Simulation summary

When In₂GaAs₂Sb (P3̄m1) (-2.4% isotropic strain within the (0001) plane) is calculated with r2SCAN (remark: doubtful), the density of electronic states g(E) within roughly 0.2 eV on either side of the Fermi level is 0.411 states/eV per atom and the elastic strain energy is 9.849 meV/atom. When Ta₃WMo₂ (Amm2) (uniaxial [010] strain of -0.75%) is calculated with r2SCAN, the density of electronic states g(E) within roughly 0.2 eV on either side of the Fermi level is 0.689 states/eV per atom, the elastic strain energy is 0.803 meV/atom and the uniaxial stress (+ tensile, − compressive) is -1.780 GPa. When Ta3Sn (Pm-3n) is calculated with r2SCAN, the density of electronic states g(E) within roughly 0.2 eV on either side of the Fermi level is 1.017 states/eV per atom. When alpha-calcium (at a pressure of 4 GPa) is calculated with PBE, the density of electronic states g(E) within roughly 0.2 eV on either side of the Fermi level is 1.149 states/eV per atom and the mean Fermi velocity ⟨vF⟩ is 3.109 10⁵ m/s. We ran rVV10 on NbWTe₄ (P6̄m2) and found that its density of electronic states g(E) within roughly 0.2 eV on either side of the Fermi level is 0.581 states/eV per atom, its shear modulus (VRH average) is 23.40 GPa, its VRH Young's modulus is 58.55 GPa, its elastic stiffness constant C11 is 102.9 GPa, its elastic stiffness constant C12 is 31.35 GPa and its elastic stiffness constant C13 is 16.69 GPa. We ran LDA on TaTiSi4 (Amm2) and found that its density of electronic states g(E) within roughly 0.2 eV on either side of the Fermi level is 0.418 states/eV per atom. We ran PBEsol on CoIrAl₅ (Cm) and found that its density of electronic states g(E) within roughly 0.2 eV on either side of the Fermi level is 0.430 states/eV per atom. We ran r2SCAN+rVV10 on B2 TiCu and found that its density of electronic states g(E) within roughly 0.2 eV on either side of the Fermi level is 0.545 states/eV per atom, its mean Fermi velocity ⟨vF⟩ is 4.003 10⁵ m/s, its spin polarization near the Fermi level is -12.12 % and its maximum site-projected spin moment is 0.658 μB. When Ba2RuTaO6 (P4/mmm) is calculated with PBEsol, the density of electronic states g(E) within roughly 0.2 eV on either side of the Fermi level is 0.319 states/eV per atom, the spin polarization near the Fermi level is -23.82 % and the maximum site-projected spin moment is 0.510 μB. We ran RPBE on Ga₄As₃Bi (Pmm2) ((001) biaxial strain, ε∥ = +1.5%, ε⊥ = 0) and found that its density of electronic states g(E) within roughly 0.2 eV on either side of the Fermi level is 0.012 states/eV per atom. When D023 hafnium trialuminide is calculated with TPSS, the density of electronic states g(E) within roughly 0.2 eV on either side of the Fermi level is 0.282 states/eV per atom. We ran PBE on LiIn (R3̄m) and found that its density of electronic states g(E) within roughly 0.2 eV on either side of the Fermi level is 0.447 states/eV per atom. When Pt3CoGeSi3 (Pm) (-0.5% biaxial strain in the (001) plane) is calculated with rev-vdW-DF2, the density of electronic states g(E) within roughly 0.2 eV on either side of the Fermi level is 0.290 states/eV per atom. When MoAg6 (Fm-3m) (-1.5% uniaxial strain along [111]) is calculated with PBEsol, the density of electronic states g(E) within roughly 0.2 eV on either side of the Fermi level is 0.500 states/eV per atom, the spin polarization near the Fermi level is -5.43 %, the maximum site-projected spin moment is 2.310 μB, the elastic strain energy is 1.013 meV/atom and the uniaxial stress (+ tensile, − compressive) is -1.302 GPa. We ran rev-vdW-DF2 on an ultrathin sheet of PbTiSe₃ and found that its density of electronic states g(E) within roughly 0.2 eV on either side of the Fermi level is 0.400 states/eV per atom. When Ta₂VN₃ (P6̄) is calculated with PBEsol (remark: doubtful), the density of electronic states g(E) within roughly 0.2 eV on either side of the Fermi level is 0.187 states/eV per atom. We ran PBE on HfTaNbC₃ (I4mm) and found that its density of electronic states g(E) within roughly 0.2 eV on either side of the Fermi level is 0.310 states/eV per atom. When Ti2NP (R-3m) is calculated with r2SCAN+rVV10, the density of electronic states g(E) within roughly 0.2 eV on either side of the Fermi level is 0.375 states/eV per atom and the mean Fermi velocity ⟨vF⟩ is 2.885 10⁵ m/s. When ThAu (Cmcm) (at the lattice parameters of ThRh) is calculated with r2SCAN, the density of electronic states g(E) within roughly 0.2 eV on either side of the Fermi level is 0.824 states/eV per atom, the mean Fermi velocity ⟨vF⟩ is 4.430 10⁵ m/s, the shear modulus (VRH average) is 21.20 GPa, the VRH Young's modulus is 60.57 GPa, the Voigt-Reuss-Hill Poisson ratio ν_VRH is 0.428 and the vL (polycrystal) is 3.318 km/s. When MgCuSn₂H₆ (Amm2) is calculated with PW91, the density of electronic states g(E) within roughly 0.2 eV on either side of the Fermi level is 0.142 states/eV per atom. When ordered Hf₀.₅Ti₀.₅TaSi₂ (Pmmm) (at a pressure of 5 GPa) is calculated with PBEsol, the density of electronic states g(E) within roughly 0.2 eV on either side of the Fermi level is 0.469 states/eV per atom. When NbWS2Te2 (P-6m2) is calculated with rev-vdW-DF2, the density of electronic states g(E) within roughly 0.2 eV on either side of the Fermi level is 0.741 states/eV per atom. We ran LDA on inverse perovskite La₃InN (at a pressure of 1 GPa) and found that its density of electronic states g(E) within roughly 0.2 eV on either side of the Fermi level is 0.466 states/eV per atom. We ran r2SCAN+rVV10 on rocksalt tantalum carbide (Fm3̄m) and found that its density of electronic states g(E) within roughly 0.2 eV on either side of the Fermi level is 0.298 states/eV per atom and its mean Fermi velocity ⟨vF⟩ is 10.23 10⁵ m/s. When PtIr₂Al₆ (Pmmm) ((001) biaxial strain, ε∥ = +1%, ε⊥ = 0) is calculated with r2SCAN, the density of electronic states g(E) within roughly 0.2 eV on either side of the Fermi level is 0.379 states/eV per atom. When TaWC (P3m1) (at the lattice parameters of HfWC) is calculated with PBEsol, the density of electronic states g(E) within roughly 0.2 eV on either side of the Fermi level is 0.362 states/eV per atom, the mean Fermi velocity ⟨vF⟩ is 6.537 10⁵ m/s, the shear modulus (VRH average) is 136.8 GPa, the VRH Young's modulus is 338.0 GPa, the elastic stiffness constant C11 is 450.6 GPa and the elastic stiffness constant C12 is 93.20 GPa. We ran LDA on Ta2CrC3 (Immm) (+2% biaxial strain in the (001) plane) and found that its density of electronic states g(E) within roughly 0.2 eV on either side of the Fermi level is 0.493 states/eV per atom, its spin polarization near the Fermi level is 24.46 % and its maximum site-projected spin moment is 1.714 μB. We ran PBEsol on ordered Nb₀.₅Ta₀.₅Si (Pmm2) and found that its density of electronic states g(E) within roughly 0.2 eV on either side of the Fermi level is 0.378 states/eV per atom and its mean Fermi velocity ⟨vF⟩ is 6.393 10⁵ m/s. When GeCSi6 (R3) (-1% biaxial strain in the (0001) plane) is calculated with LAK, the density of electronic states g(E) within roughly 0.2 eV on either side of the Fermi level is 0.098 states/eV per atom. When BaCr₂SnO₆ (P4/mmm) (at the lattice parameters of BaTi₂SnO₆) is calculated with PBEsol, the density of electronic states g(E) within roughly 0.2 eV on either side of the Fermi level is 0.614 states/eV per atom, the spin polarization near the Fermi level is 99.95 % and the maximum site-projected spin moment is 2.003 μB. We ran LDA on Hf3ZrN2 (Amm2) (-1.2% uniaxial strain along [001]) and found that its density of electronic states g(E) within roughly 0.2 eV on either side of the Fermi level is 0.445 states/eV per atom. When Au2CuInSn4 (P2/m) (+1.5% uniaxial strain along [100]) is calculated with WC, the density of electronic states g(E) within roughly 0.2 eV on either side of the Fermi level is 0.430 states/eV per atom.